DFT results

- gold (R-3m): r²SCAN+SOC (remark: doubtful: it includes the strain energy of another functional's geometry) energy relative to the fcc structure 0.32 meV/atom